Computed values

## BiO2Rb in C2/c
r2SCAN+rVV10 results
bulk elastic modulus: 32 GPa

## NiP3Si2 in Imm2
DFT (r2SCAN) results
bulk elastic modulus: 115 GPa

## As3Ca2Pd4 in I-4m2
DFT-PBEsol results
bulk elastic modulus: 100 GPa

## CdCsDySe3 in Cmcm
r2SCAN+rVV10 results
bulk elastic modulus: 28 GPa

## As2O9Zn4 in P21/c
r2SCAN+rVV10 results
bulk elastic modulus: 100 GPa

## Au6Si3Sr2 in R-3c
DFT (r2SCAN) results
bulk elastic modulus: 96 GPa

## AgCuGeTe4Zn in I-4
DFT (r2SCAN) results
bulk elastic modulus: 50 GPa

## BrF2Y in R-3m
DFT (r2SCAN) results
bulk elastic modulus: 33 GPa

## TbCoGa4Ge in P4/mmm
DFT (r2SCAN) results
bulk elastic modulus: 96 GPa

## B4MoTa2Ti3 in Amm2
DFT (r2SCAN) results
bulk elastic modulus: 237 GPa

## V6NiSi in Pm-3
DFT (r2SCAN) results
bulk elastic modulus: 207 GPa

## Ni6Zn5Ga in P2/m
DFT (r2SCAN) results
bulk elastic modulus: 172 GPa

## BaO2Pd in Cmcm
DFT (r2SCAN) results
bulk elastic modulus: 78 GPa

## Hf6N in P-31c
DFT (r2SCAN) results
bulk elastic modulus: 133 GPa

## B2BeC2 in Pmmn
r2SCAN+rVV10 results
bulk elastic modulus: 204 GPa

## CeRhSi3 in I4mm
DFT (r2SCAN) results
bulk elastic modulus: 121 GPa

## Th5Pb4 in P63/mcm
DFT (r2SCAN) results
bulk elastic modulus: 76 GPa

## HgIn4Te3 in P2/c
r2SCAN+rVV10 results
bulk elastic modulus: 40 GPa

## Hf3NSc in Pmn21
DFT (r2SCAN) results
bulk elastic modulus: 120 GPa

## Ni7Rh3 in C2/m
DFT (r2SCAN) results
bulk elastic modulus: 225 GPa

## Mn3Ni34O40 in I4/mmm
r2SCAN+U results
bulk elastic modulus: 195 GPa

## AlBiO6Te in P312
DFT (r2SCAN) results
bulk elastic modulus: 156 GPa

## ordered In0.5Ga0.5N in Pna21
DFT (r2SCAN) results
bulk elastic modulus: 166 GPa

## ThRhSb in F-43m
DFT (r2SCAN) results
bulk elastic modulus: 120 GPa